DFT results

rev-vdW-DF2 predicts that Hf₂NbSe₆ (C2/m) has a density of states N(E) averaged over approximately E_F ± 0.2 eV of 0.378 states/eV per atom. optB88-vdW predicts that Ta₄FeCu₃ (P4/mmm) (in the unit cell of Zr₄FeCu₃) has a density of states N(E) averaged over approximately E_F ± 0.2 eV of 0.815 states/eV per atom, an electron spin polarization in an energy window around E_F of 21.09 % and a largest single-site spin moment (m_max) of 1.659 μB. PBEsol predicts that Y₃Pd₂Al (P4/mmm) has a density of states N(E) averaged over approximately E_F ± 0.2 eV of 0.640 states/eV per atom. MS0 gives IrRu₅ (Cmmm) (external pressure of 12 GPa) a density of states N(E) averaged over approximately E_F ± 0.2 eV of 0.898 states/eV per atom. HSEsol gives MnFe₂PdCo₂ (P4mm) a density of states N(E) averaged over approximately E_F ± 0.2 eV of 0.226 states/eV per atom, an electron spin polarization in an energy window around E_F of 7.06 % and a largest single-site spin moment (m_max) of 4.111 μB. HSEsol gives InAu₂Sb (P4/mmm) (ε_[100] = +1%, uniaxial) a density of states N(E) averaged over approximately E_F ± 0.2 eV of 0.332 states/eV per atom and a mean magnitude of the group velocity on the Fermi surface of 12.01 10⁵ m/s. PBEsol predicts that RbKMoCl₄Br₂ (C2) (under uniaxial strain of +2.4% in the [001] direction, other dimensions fixed) has a density of states N(E) averaged over approximately E_F ± 0.2 eV of 0.604 states/eV per atom, an electron spin polarization in an energy window around E_F of 100 %, a largest single-site spin moment (m_max) of 1.426 μB, a total energy per atom referenced to zero strain of 1.221 meV/atom and a uniaxial stress (+ tensile, − compressive) of 0.504 GPa. r2SCAN predicts that manganese tetraboride (MnB₄) (Pnnm) (under biaxial strain of +3% in the (100) plane) has a density of states N(E) averaged over approximately E_F ± 0.2 eV of 0.109 states/eV per atom, an electron spin polarization in an energy window around E_F of 2.30 % and a largest single-site spin moment (m_max) of 0.817 μB.